Crystal; Space group; System; Theory; Remark; Ballistic conductance at E − EF = -0.2 eV [G₀]; Ballistic conductance at E − EF = -0.1 eV [G₀]; Ballistic conductance at E − EF = +0.1 eV [G₀]; Ballistic conductance at E − EF = +0.2 eV [G₀]
cubic copper; Fm-3m, no. 225; freestanding [110]-oriented nanowire, 0.76 nm in diameter,, longitudinal transport at 300 K, 10 atoms per period; r²SCAN; not checked against measurements; 7.96; 8.00; 7.99; 7.85